DFT results

Calculations on TiSi2C3 (I-4m2) (+2% biaxial strain in the (001) plane) with PBEsol on HSE06 bands+SOC (remark: doubtful) yield an electron mobility at 300 K (normal to the strained plane) of 17.98 cm²/(V s), a hole mobility at 300 K (mean over directions) of 243.5 cm²/(V s), a hole mobility at 300 K (in the strained plane, on average) of 212.5 cm²/(V s) and a hole mobility at 300 K (normal to the strained plane) of 305.6 cm²/(V s).